Calculated properties

| formula | symmetry | functional | density of electronic states g(E) within roughly 0.2 eV on either side of the Fermi level [states/eV per atom] | mean Fermi velocity ⟨vF⟩ [10⁵ m/s] | orientationally averaged unscreened plasma frequency [eV] | direction-averaged resistivity scaling figure of merit (ρ0λ) [10⁻¹⁶ Ω m²] |
|---|---|---|---|---|---|---|
| Li2AgAl | F-43m, cubic | PBEsol | 0.321 | 10.01 | 7.632 | 8.798 |